Simulation summary

1. tetragonal MnNi2 intermetallic (I41/amd): DFT (PBEsol) aggregate shear-wave velocity VS 3.308 km/s, Debye temperature (elastic) 493.7 K
2. monoclinic As2 Cd2 P1 Sb1 Si2 (C2): DFT (r2SCAN) aggregate shear-wave velocity VS 2.612 km/s, Debye temperature (elastic) 297.7 K